DFT results

amorphous InGaZnO4, O atom (of a hydroxyl; neighbours In at 2.14 Å (which has 6 O), Zn at 2.21 Å (6 O); H at 0.981 Å; 0.98 Å from the defect) at interstitial H (charge +1; as a hydroxyl; nearest metals Zn at 2.5 Å, Zn at 2.5 Å, In at 2.6 Å, In at 2.8 Å and In at 3.1 Å) by r2SCAN with half a core hole (remark: such values missed their lab check; a learned potential made the glass; includes a lasting rearrangement of the glass) => shift of the onset of the O K-edge absorption (relative to the same atom without the defect) 1.17 eV, shift of the centroid of the O K-edge absorption (relative to the same atom without the defect) 1.06 eV